Computed values

compound; case; functional; remark; defect transition level (+1/-1) above EV of SnO [eV]
interstitial H near the interface of amorphous Al2O3 on SnO(001); 0.0 Å into SnO from interface 1, charge +1 configuration bonded to 1 O, charge -1 configuration bonded to 1 Sn; TASK; "one site in one model; one charge is only metastable; its depth differs with its charge; the same calculation in HSE06 missed its lab check"; 0.86